Simulation summary

crystal; case; functional; remark; result
V_O in a monoclinic-ZrO2(010) stack between TiN(001) electrodes; 4.6 angstrom from the electrode's outer atomic plane at interface no. 1, inside monoclinic ZrO2, bonding partners 3 Zr, 9.2×10¹³ per square centimetre; DFT-r2SCAN; "one site in one model; includes another atom's leaving its site"; "number of electrons donated to the metal gate by the defect, Bader partitioning 0.44; smallest Zr-Zr separation across the vacancy 4.27 Å"
an O vacancy in a stack of amorphous HfO2 between TiN(111) electrodes with 5.2 more O per nm²; 1.6 Å from the electrode's outer plane at interface 2, at a site bonded to 3 Hf + 3 Ti, 8.6×10¹³ per cm²; DFT-PBEsol; one site in one model; number of electrons donated to the metal gate by the defect, Bader partitioning 0.57
substitutional Ti at the Al site in an amorphous Al2O3 stack between Mo(110) electrodes with 6.2 extra O/nm²; interface 1, 2.3 Å from the electrode's outermost plane, site with 5 O neighbours, 8.9×10¹³ per cm²; LAK; "one site in one model; includes another atom's leaving its site"; "number of electrons donated to the metal gate by the defect, Bader partitioning 0.26; atoms-in-molecules (AIM) net charge on the titanium atom 1.99 e"